At the scalar-relativistic CCSD(T) level, a single gas-phase pair of neutral K and Mn atoms (lowest electronic state found, head-on collision, by centre-of-mass energy) (remark: not checked against measurements) shows a distance of closest approach r0 at E = 1 eV of 2.604 Å, a distance of closest approach r0 at E = 10 eV of 1.549 Å, a distance of closest approach r0 at E = 30 eV of 1.229 Å, a distance of closest approach r0 at E = 100 eV of 0.923 Å, a distance of closest approach r0 at E = 300 eV of 0.698 Å and a distance of closest approach r0 at E = 1000 eV of 0.4873 Å. At the scalar-relativistic PBE0 level, an isolated pair of neutral Ba atoms (lowest electronic state found, head-on collision, by centre-of-mass energy) (remark: not checked against measurements) shows a distance of closest approach r0 at E = 1000 eV of 0.753 Å and a distance of closest approach r0 at E = 3000 eV of 0.539 Å.